DFT results

At the DFT-r2SCAN level, the (150) surface of Ga<sub>4</sub>NiLu in Cmcm (treated as non-magnetic) shows an E<sub>surf</sub> of 1.22 J/m2.
At the r2SCAN+rVV10 level, the (101) surface of In<sub>2</sub>SiTe in I-42d (remark: may be polar) shows an E<sub>surf</sub> of 0.74 J/m2.